- Ca8Cu2Zn [Cm]: DFT (r2SCAN) average volume per atom 32.3 Å³/atom
- YCuOTe [P4/nmm]: DFT (r2SCAN) average volume per atom 18.6 Å³/atom
- SnGa$_2$Pt$_3$ [#11]: DFT (r2SCAN) average volume per atom 18.1 Å³/atom
- SrHfZr2N4 [R3m]: DFT (r2SCAN) average volume per atom 13.1 Å³/atom
- AgLaBaTe$_3$ [#63]: r2SCAN+rVV10 average volume per atom 34.1 Å³/atom
- Ca3AlTi2Si3O14F [P-1]: DFT (r2SCAN) average volume per atom 11.3 Å³/atom
- Sc3TiPt12 [P4/mmm]: DFT (r2SCAN) average volume per atom 15.6 Å³/atom
- Ni$_3$CaSi$_2$ [#12]: DFT (r2SCAN) average volume per atom 14.6 Å³/atom
- Ba6AuP [P-31c]: DFT (r2SCAN) average volume per atom 53.3 Å³/atom
- Pd$_4$RhMo [#10]: DFT (r2SCAN) average volume per atom 14.7 Å³/atom
- Y$_8$As$_3$S$_4$ [#12]: DFT (r2SCAN) average volume per atom 23.8 Å³/atom
- AuCu$_2$Zr$_3$ [#99]: DFT (r2SCAN) average volume per atom 18.3 Å³/atom